First-principles data

Calculations on a nanosheet of SnPtS4 in C2/m (1 layer thick) with PBE+D3(BJ) yield a VBM depth below vacuum of 6.09 eV.
Calculations on the (100) surface of SiSn in Imm2 (6.3 Å film with H-terminated surfaces) with GGA-PBEsol yield a VBM depth below vacuum of 4.65 eV.
With GGA-PBEsol, we obtain for F substituting for O in delafossite CuInO2 in R-3m (1 in 14) an a of 3.319 angstrom, a cell parameter along the c axis of 17.39 angstrom, an average distance from the impurity site to its closest neighbour of 1.881 angstrom and a relative variation of the volume per atom of 2.189 %.
With PBE+U, we obtain for Sr2FePtO6 in P4/mmm a theoretical energy gap of 0.00 eV.
Calculations on the (100) surface of In2NP in Pmn21 (3.8 Å film) with GGA-PBEsol yield an electron affinity of 3.93 eV.
Calculations on the (010) surface of TiNiGe in Pnma (5.6 Å film) with MACE-MPA-0 (machine-learned potential) yield an E_surf of 2.03 J m-2.
Calculations on Cd5HgS6 in P3m1 with HSE yield a theoretical width of the largest electronic gap close to EF of 1.698 eV and a theoretical E_LUMO − E_HOMO of 1.698 eV.
With PBEsol0, we obtain for a neutral Sn-site vacancy in Sn3Ge3N8 in R-3m (28-site supercell) a theoretical E_LUMO − E_HOMO of 0.000 eV, a total spin magnetic moment of the cell of 4 μB and a maximum atom-resolved spin moment of 0.493 μB.